Computed values

Task: estimate the r2SCAN+rVV10 result for one triplet O2 molecule in glassy MgAl2O4 (at the TS, bottleneck of one cell, d(center–nearest atom) = 1.03 Å in the unperturbed host, guest–host d_min = 1.90 Å for O···Al) (remark: a learned potential made the glass; bonds of the glass change; the search can miss sites where the gas takes an electron or reacts; for the intact gas, which may also react with the glass; the gas reacts beyond the saddle; the barrier is only a lower bound for its path; the gas is partly an ion, which semilocal DFT favours; some of the gas's spin passes to the glass; a lower path may be missing).
Answer: net charge of the molecule from Bader analysis -1.00 e, spin population on the molecule normalised to that of the free molecule 0.45, molecular bond length d 1.359 Å, Δr_max of the host atoms 1.76 Å, glass-network distortion energy ΔE_dist 4.21 eV and host distortion energy retained after the gas is removed 0.53 eV